a Ge dangling bond (backed by two Ge and one O) near the interface of Al2O3 on Ge(001) (0.3 Å into the Ge from interface 2, the lower (001) face of Ge against Al2O3, total charge +1, reaction: Ge-H + H on an anion → bare Ge + H2) was studied in r²SCAN (remark: one path at one site in one model; not checked against measurements), where its E_a (forward) equals 1.27 eV, its reverse barrier equals 0.20 eV and its reaction energy (negative = exothermic) equals 1.07 eV.
a-Al2O3/a-InGaZnO4 interface with a nearby oxygen vacancy (0.4 Å into the amorphous Al2O3 from interface 2, total charge 0, reaction: the O vacancy + H2 → 2 H on its cations) was studied in r²SCAN (remark: one path at one site in one model; the H2 is bound to the site; the start is hardly a minimum; not checked against measurements), where its E_a (forward) equals 0.01 eV and its reaction energy (negative = exothermic) equals -0.99 eV.
a N3≡Si• dangling bond near the Si3N4/GaN polar-face interfaces (1.0 Å into the amorphous Si3N4 from interface 2, the N face, (000-1), of GaN against Si3N4, total charge 0, reaction: Si-H + HF → Si-F + H2) was studied in HISS (remark: one path at one site in one model; not checked against measurements), where its E_a (forward) equals 2.15 eV, its reverse barrier equals 2.01 eV and its reaction energy (negative = exothermic) equals 0.15 eV.
Within HSE, oxygen vacancy near the interface of silicon (001) with Al2O3 (0.2 Å into the amorphous Al2O3 from interface 1, the upper (001) face of Si against Al2O3, total charge 0, reaction: among the atoms of the O vacancy + H2, a step that breaks Si-Si, Al-O, O-Al, O-Al and H-H and forms Si-H, Si-H, Si-H and Al-H) (remark: one path at one site in one model; a more direct path may be much lower; not checked against measurements) is found to have an E_a (forward) of 1.79 eV and a reverse barrier of 1.19 eV.